Calculated properties

When the band of the bend of SH bonded to three Zn (mixed with the rock of SH2 bonded to Zn; bend of SH bonded to Zn; 5 modes per cell) on zinc-blende ZnS(110), with one H2S for each top Zn, a third of them split into SH and H (1.2 nm² cell) is calculated with rev-vdW-DF2 (remark: not checked against measurements), the infrared intensity (per cell, field normal to the surface) is 4.7 km/mol.
We ran rev-vdW-DF2 on the band of the C-C stretch of CH3 bonded to C (mixed with the N-C stretch of CH3 bonded to N; 2 modes per cell) at the reacting site after the step N-H* + Hf(NEtMe)4 → N-Hf(NEtMe)3* + HNEtMe on α-cristobalite SiO2(101) slab bearing 4.9 NH2 per square nanometer of surface (in-plane cell area of 1.6 nm²) (remark: not checked against measurements; one of several forms of this termination; the product may have lower forms) and found that its infrared intensity (per cell, field normal to the surface) is 25 km/mol.
When the band of the antisymmetric C-H stretch of CH3 bonded to Si (2 modes per cell) at the reacting site after the step SiH3CH3(g) → SiH2CH3* + H* (at the two atoms of one dimer (bare Si and bare Ge)) on clean Si(001)-2×1 (2.4 nm² cell) is calculated with GGA-PBEsol (remark: not checked against measurements; the product may have lower forms; rough, from few k-points), the infrared intensity (per cell, summed over both in-plane directions) is 2.0 km/mol.
We ran r2SCAN+rVV10 on the band of the antisymmetric C-H stretch of CH3 bonded to N (the higher in wavenumber of 2 such; 3 modes per cell) at the reacting site after the step Ge-H* + Hf(NMe2)4 → Ge-Hf(NMe2)3* + HNMe2 on H-passivated Ge(100)-2×1 surface made up of H–Ge–Ge–H dimers (in-plane cell area of 1.3 nm²) (remark: not checked against measurements; this method's intensities are noisy on Si and Ge, and weak ones by twofold or more; the product may have lower forms) and found that its infrared intensity (per cell, field normal to the surface) is 8.1 km/mol.
We ran rev-vdW-DF2 on the band of the C-H stretch of CH bonded to two C (the higher in wavenumber of 2 such; one mode per cell) at the reacting site after the step O-H* + Hf(MeCp)2Me(OMe) → O-Hf(MeCp)2(OMe)* + CH4 on hydroxylated α-Al2O3(0001) surface with 15.3 bridging OH groups per nm² (in-plane cell area of 1.4 nm²) (remark: not checked against measurements; the product may have lower forms) and found that its infrared intensity (per cell, field normal to the surface) is 1.6 km/mol.
When the band of the bend of OH bonded to Hf and Zn (the higher in wavenumber of 2 such; one mode per cell) at the reacting site after the step O-H* + ZnEt2 → O-ZnEt* + C2H6 on hydroxylated monoclinic HfO2(-111), with 2.3 terminal OH and 2.3 bridging OH per nm² (1.3 nm² cell) is calculated with GGA-PBEsol (remark: not checked against measurements; the product may have lower forms), the infrared intensity (per cell, field normal to the surface) is 43 km/mol.
We ran GGA-PBEsol on the band of the scissor of NH2 bonded to Si (3 modes per cell) at the reacting site after the step N-H* + Hf(NEtMe)4 → N-Hf(NEtMe)3* + HNEtMe on β-Si3N4(0001) with 6.0 NH2 and 6.0 NH per nm² (1.5 nm² cell) (remark: not checked against measurements; the product may have lower forms) and found that its infrared intensity (per cell, field normal to the surface) is 37 km/mol.
We ran GGA-PBEsol on the band of the Al-N stretch of NH2 bonded to Al and Mo (mixed with the rock of NH2 bonded to Al and Mo; wag of NH2 bonded to Al; one mode per cell) at the reacting site after the step N-H* + MoO2Cl2 → N-MoO2Cl* + HCl on AlN(10-10), with one NH2 on each top Al and one H on each top N (0.9 nm² cell) (remark: not checked against measurements; the product may have lower forms; rough, from few k-points) and found that its infrared intensity (per cell, summed over both in-plane directions) is 130 km/mol.